First-principles data

compound  symmetry  system  expt.  functional  remark  result
SrAlO₂F  No. 20  -  -  DFT (r2SCAN)  -  net magnetic moment μ 0.0 μ_B/atom
AgBi₂Te₄  No. 166  -  -  r2SCAN+rVV10  -  E_form -0.2 eV atom⁻¹
Fe₆ZnAlC₂  No. 166  (01-12)-oriented surface  -  DFT (r2SCAN)  -  surface energy γ 1.9 J m⁻²
Cr₂RuSb₆  No. 14  -  -  r2SCAN+rVV10  -  cell volume per atom 22 Å^3/atom
In2Sn2S5  P21/m  -  -  r2SCAN+rVV10  -  E_form -0.6 eV atom⁻¹
LiVOF₃  No. 2  -  -  r2SCAN+U+rVV10  -  calculated VBM–CBM gap 0.0 eV
cubic triberyllium dinitride  -  -  -  the RPA on two polymorphs  -  RPA correction to the energy difference E − E_start 0.0 meV/atom; ΔE_RPA relative to the initial structure 0.0 meV/atom; extra stabilisation relative to the starting phase due to the random phase approximation 0.0 meV/atom
CaPd₄Ga₃  No. 194  (0001)-oriented surface  -  DFT (r2SCAN)  -  surface energy γ 1.0 J m⁻²
Sr₂RuIO₆  No. 2  -  -  DFT (r2SCAN)  -  cell volume per atom 15 Å^3/atom
InAlSnO₅  No. 10  -  -  r2SCAN+rVV10  -  E_form -2.3 eV atom⁻¹
Pd₂SeS  No. 132  non-spin-polarized  -  r2SCAN+rVV10  -  cell volume per atom 20 Å^3/atom
TiSn₂O₄  No. 135  non-spin-polarized  -  r2SCAN+rVV10  -  E_form -2.3 eV atom⁻¹
InMoO3  R3c  -  -  HSEsol  -  calculated VBM–CBM gap 1.2 eV
NASICON LTP  -  -  -  DFT (r2SCAN)  -  net magnetic moment μ 0.0 μ_B/atom
MnS  P4/nmm  -  MnS (α, Fm-3m): density 3.99 g/cm³ (pycnometry)  hybrid DFT (HSE06)  -  calculated minimum direct energy gap 3.82 eV; theoretical density 3.21 g/cm³
BiIn2Te4  I4/m  -  -  r2SCAN+rVV10  -  shear modulus μ 14 GPa; Young's modulus (Y) 33 GPa
RbFe₅Ti₅F₃₆  No. 10  -  -  r2SCAN+U  -  E_form -3.2 eV atom⁻¹
Nb₂MnFe₃  No. 194  (10-10)-oriented surface  -  DFT (r2SCAN)  -  surface energy γ 2.7 J m⁻²
VCu  P21/m  -  -  DFT (r2SCAN)  -  theoretical density 7.57 g/cm³; energy relative to competing phases 9 meV/atom; E_coh 4.27 eV atom⁻¹; density of states at the Fermi level 0.63 per eV per atom
Ni₂SnO₅  No. 15  -  -  r2SCAN+U+rVV10  -  cell volume per atom 10 Å^3/atom
V₃Cr₅Ag₂  No. 129  -  -  DFT (r2SCAN)  -  theoretical density 7.57 g/cm³; energy relative to competing phases 40 meV/atom; E_coh 3.68 eV atom⁻¹; density of states at the Fermi level 0.56 per eV per atom
Gd₆WO₁₂  No. 148  -  -  hybrid DFT (HSE06)  -  calculated minimum direct energy gap 4.46 eV
Rb₃Cu₂O₅  No. 63  -  -  r2SCAN+U  the magnetic order is undecided  maximum on-site magnetic moment 0.94 μ_B; μ_0M 0.05 T; ferromagnetic stabilization energy relative to the lowest competing magnetic order 0.0 meV per magnetic atom
ZrNb₃Fe₆Ga₂  No. 156  -  -  DFT (r2SCAN)  -  maximum on-site magnetic moment 2.41 μ_B; μ_0M 0.01 T; magnitude of the spin polarisation of the Fermi-level density of states 7 %; ferromagnetic stabilization energy relative to the lowest competing magnetic order -29 meV per magnetic atom